[PBEsol] Ti2AlC (P63/mmc), MAX-phase structure: lattice constant a = 3.038 Å, lattice constant c = 13.639 Å
[LAK on r²SCAN geometries] amorphous In-Ga-Zn oxide (In:Ga:Zn = 5:1:6), O atom (bonded to 1 In, 1 Ga and 1 Zn; 3.16 Å from the defect) at interstitial H (charge +1; as a hydroxyl; nearest metals Zn at 2.4 Å, Ga at 2.6 Å, Zn at 2.6 Å, Zn at 2.7 Å and In at 2.8 Å) (remark: such values missed their lab check; a learned potential made the glass): quadrupole coupling C_Q of ¹⁷O = 3.18 MHz
[r²SCAN on HSE06 geometries] HfO2 (Pca21), Y on Hf's site next to Zr on Hf's site, charge 0, spin 1/2, about C1 symmetry, nucleus: Hf with 7 O at 2.03 to 2.25 Å, 2.25 Å from the atom with the most spin (remark: the electron may be partly the host's own; the isotropic part lacks core polarization): isotropic ¹⁷⁷Hf hyperfine coupling a = -9.36 MHz, axial ¹⁷⁷Hf hyperfine coupling b (A∥ = a + 2b) = 0.32 MHz
[PBEsol + Landauer transport] Sn-doped Σ11(332)[1-10] symmetric tilt grain boundary in bcc Mo, substitutional solute on the Mo site, 1.07 atoms nm⁻² (remark: the same calculation in r2SCAN missed its lab check on pure metals' clean boundaries; may not be converged): specific resistance added to the clean boundary's = -0.004 fΩ m², specific resistance = 0.882 fΩ m², mean electron reflection probability = 52.4 %, Landauer conductance per area = 0.5940 ×10¹⁵ S/m²